Computed values

Task: estimate the LAK result for MgLuNS (#123).
Answer: heat of formation -1.55 eV per atom

Q: What does DFT-PBEsol give for ZrAuIn (F-43m)?
A: The heat of formation is -0.53 eV per atom.

Task: estimate the DFT-HSE06 result for CuIn (#191).
Answer: heat of formation -0.07 eV per atom

Task: estimate the DFT (LDA) result for BaMgS₂O₈ (#148) (remark: doubtful: it includes the strain energy of another functional's geometry).
Answer: heat of formation -2.50 eV per atom

Q: What does DFT-HSE06 give for ZnVO3 (Cmcm)?
A: The heat of formation is -2.23 eV per atom.

Q: What does mBEEF give for Ba₂AgAu₄As₃ (#115) (remark: doubtful: it includes the strain energy of another functional's geometry)?
A: The heat of formation is -0.65 eV per atom.

Task: estimate the DFT (LDA) result for Sc₂ZrPd₃ (#123).
Answer: heat of formation -0.81 eV per atom

Task: estimate the SevenNet-0 (machine-learned potential) result for Sc₆P₃TeSe₂ (#12).
Answer: heat of formation -1.57 eV per atom

Q: What does DFT-r2SCAN give for ordered BaGa₁.₅Al₀.₅ (#8) (remark: doubtful: it includes the strain energy of another functional's geometry)?
A: The heat of formation is -0.47 eV per atom.

Task: estimate the DFT-r2SCAN result for Al₅N₂P₂As (#160).
Answer: heat of formation -0.69 eV per atom

Task: estimate the PET-MAD-S 1.6 (machine-learned potential) result for InGaScAsS₃ (#8).
Answer: heat of formation -0.97 eV per atom

Task: estimate the GAM result for Ge9Si (I-4).
Answer: heat of formation 0.01 eV per atom

Q: What does DFT-PBEsol give for PtTe₅ (#10)?
A: The heat of formation is -0.18 eV per atom.

Task: estimate the MACE-MPA-0 (machine-learned potential) result for Ge₇STe₆ (#166).
Answer: heat of formation -0.10 eV per atom

Task: estimate the PET-OMAD-S (machine-learned potential) result for LaAu₄Zn (#216).
Answer: heat of formation -0.40 eV per atom

Q: What does DFT-HSE06 give for TiZn₂Si (#123)?
A: The heat of formation is -0.31 eV per atom.

Task: estimate the WC result for Ga₄SiGe₃O₁₄ (#166) (remark: doubtful: it includes the strain energy of another functional's geometry).
Answer: heat of formation -1.85 eV per atom

Q: What does r2SCAN+SOC give for Pd₁₀ZnAg (#12) (remark: doubtful: it includes the strain energy of another functional's geometry)?
A: The heat of formation is -0.13 eV per atom.

Q: What does DFT-PBEsol give for InGaAl2N4 (P3m1)?
A: The heat of formation is -0.80 eV per atom.

Q: What does r2SCAN+rVV10 give for Cu₂VS₄ (#111) (remark: doubtful: it includes the strain energy of another functional's geometry)?
A: The heat of formation is -0.65 eV per atom.

Task: estimate the SevenNet-l3i5 (machine-learned potential) result for Zr₆CoIn₂ (#189).
Answer: heat of formation -0.30 eV per atom

Task: estimate the BEEF-vdW result for SnPbMg2SeTe3 (Pm).
Answer: heat of formation -0.64 eV per atom

Q: What does r2SCAN+D4 give for LiSbO2 (C2/c)?
A: The heat of formation is -1.72 eV per atom.

Task: estimate the DFT-HSE06 result for niobium monoselenide (#187).
Answer: heat of formation -0.69 eV per atom

Q: What does optB86b-vdW give for BiAlTe3 (P21/m) (remark: doubtful: it includes the strain energy of another functional's geometry)?
A: The heat of formation is -0.27 eV per atom.

Q: What does SG4 give for KScPo₂ (#194) (remark: doubtful: it includes the strain energy of another functional's geometry)?
A: The heat of formation is -0.92 eV per atom.

Task: estimate the PBEsol+D3(BJ) result for LaZn₂GaGe (#44).
Answer: heat of formation -0.53 eV per atom

Task: estimate the DFT-r2SCAN result for boron arsenate (#216).
Answer: heat of formation -1.59 eV per atom

Task: estimate the RPA@r2SCAN result for RbAlAsH (#156).
Answer: heat of formation -0.60 eV per atom

Task: estimate the RPA@r2SCAN result for lithium hexafluorotitanate (#162).
Answer: heat of formation -3.36 eV per atom

Task: estimate the BEEF-vdW result for Ag3PS4 (I-42m).
Answer: heat of formation -0.22 eV per atom

Q: What does vdW-DF-cx give for LuYTa₂O₈ (#3)?
A: The heat of formation is -3.42 eV per atom.